Calculated properties

With PBEsol on r2SCAN geometries, we obtain for an Y atom occupying an Ru site in amorphous Ru₇₀Ta₃₀ (mean over sites) (remark: not checked against measurements; a learned potential made the glass) a substitution energy (against bulk Y and bulk Ru) of 0.81 eV.
Calculations on Hf in place of one Ni atom 5.0 Å below the Ni/Si-terminated NiSi(010) surface (axes b < a < c) with RPBE on rescaled rev-vdW-DF2 geometries (remark: the same calculation in rev-vdW-DF2 missed its lab check on pure metals) yield a substitution energy (Hf taken from solid Hf, Ni returned to ferromagnetic solid Ni) of 2.08 eV.
Calculations on Nb_Mo in Mo(100) (site depth 1.4 Å) with rev-vdW-DF2 (remark: this method missed its lab check on pure metals) yield a substitution energy (Nb taken from solid Nb, Mo returned to solid Mo) of -0.21 eV and a segregation energy (from the like site 4.6 Å deep, negative if this site is favored) of 0.00 eV.
Calculations on Zr_Cu in Cu(110) (site depth 2.5 Å) with BEEF-vdW on rescaled rev-vdW-DF2 geometries (remark: the same calculation in rev-vdW-DF2 missed its lab check on pure metals) yield a substitution energy (Zr taken from solid Zr, Cu returned to solid Cu) of 0.17 eV and a segregation energy (from the like site 3.7 Å deep, negative if this site is favored) of -0.28 eV.
Calculations on a single Zr-for-Co substitution 1.9 Å under the mixed Co–Si termination of CoSi₂(110) (Zr relaxes off the site) with BEEF-vdW on rescaled rev-vdW-DF2 geometries (remark: the same calculation in rev-vdW-DF2 missed its lab check on pure metals; a host atom moved far off its site) yield a substitution energy (Zr taken from solid Zr, Co returned to ferromagnetic solid Co) of 0.92 eV and a segregation energy (from the like site 3.8 Å deep, negative if this site is favored) of -1.06 eV.
With BEEF-vdW on rescaled rev-vdW-DF2 geometries, we obtain for Pd replacing one Si atom at a depth of 0.6 Å in Ni-terminated δ-Ni₂Si(100) (axes b < a < c) (remark: the same calculation in rev-vdW-DF2 missed its lab check on pure metals; the clean slab may be magnetic) a substitution energy (Pd taken from solid Pd, Si returned to solid Si) of 2.05 eV.
With RPBE on r2SCAN geometries, we obtain for an La atom occupying an Ru site in amorphous Ru₄₆W₂₈N₂₆ (mean over sites) (remark: not checked against measurements; a learned potential made the glass; only 2 sites gave a value) a substitution energy (against bulk La and bulk Ru) of 0.15 eV.
With PBEsol on r2SCAN geometries, we obtain for an Zr atom occupying an Ti site in amorphous TiB₂ (mean over sites) (remark: not checked against measurements; a learned potential made the glass) a substitution energy (against bulk Zr and bulk Ti) of 0.40 eV.
Calculations on Sc_Ti in Ti(0001) (site depth 4.5 Å) with r2SCAN+rVV10 on rescaled rev-vdW-DF2 geometries (remark: the same calculation in rev-vdW-DF2 missed its lab check on pure metals; magnetic, but relaxed without spin) yield a substitution energy (Sc taken from solid Sc, Ti returned to solid Ti) of 0.24 eV.
With rev-vdW-DF2, we obtain for a single Sn-for-Ru substitution in the uppermost atomic plane of Ru(101̄1) (remark: this method missed its lab check on pure metals) a substitution energy (Sn taken from solid α-Sn, Ru returned to solid Ru) of -1.92 eV and a segregation energy (from the like site 4.4 Å deep, negative if this site is favored) of -2.70 eV.
With r2SCAN+rVV10 on rescaled rev-vdW-DF2 geometries, we obtain for Ni substituting for one Si atom at a depth of 4.6 Å in Si/Ti-terminated C54-TiSi₂(131) (axes a < b < c) (remark: the same calculation in rev-vdW-DF2 missed its lab check on pure metals) a substitution energy (Ni taken from ferromagnetic solid Ni, Si returned to solid Si) of 1.25 eV.
Calculations on Sn_Mo defect 1.2 Å beneath the Si-terminated hexagonal MoSi₂(101̄1) surface (Sn relaxes off the site) with rev-vdW-DF2 (remark: this method missed its lab check on pure metals) yield a substitution energy (Sn taken from solid α-Sn, Mo returned to solid Mo) of 1.60 eV and a segregation energy (from the like site 4.6 Å deep, negative if this site is favored) of -3.54 eV.
With PBEsol on r2SCAN geometries, we obtain for an Li atom occupying an Ru site in amorphous Ru₄₆W₂₈N₂₆ (mean over sites) (remark: not checked against measurements; a learned potential made the glass; only 2 sites gave a value) a substitution energy (against bulk Li and bulk Ru) of 0.00 eV.
Calculations on Al-terminated θ-CuAl₂(001) with one Cu atom 3.5 Å below the surface replaced by Sc (Sc relaxes off the site) with r2SCAN+rVV10 on rescaled rev-vdW-DF2 geometries (remark: the same calculation in rev-vdW-DF2 missed its lab check on pure metals; in this small cell a structure with slid planes lies lower) yield a substitution energy (Sc taken from solid Sc, Cu returned to solid Cu) of 1.57 eV.
Calculations on S_Si in TiSi(210) (top surface layer, Si/Ti-terminated) (axes b < c < a) with RPBE on rescaled rev-vdW-DF2 geometries (remark: the same calculation in rev-vdW-DF2 missed its lab check on pure metals) yield a substitution energy (S taken from gaseous H2S minus H2, Si returned to solid Si) of -1.01 eV and a segregation energy (from the like site 5.0 Å deep, negative if this site is favored) of -1.74 eV.
With RPBE on r2SCAN geometries, we obtain for Bi on Ta's site in amorphous Ta50N32O18 (mean over sites) (remark: not checked against measurements; a learned potential made the glass) a substitution energy (against bulk Bi and bulk Ta) of 3.68 eV.